DFT results

## Mn-Rh-Ni-Ga compound MnRhNiGa (F-43m), (110) slab, 8.3 Å slab
HSE03 results
theoretical bandgap energy: 0.00 eV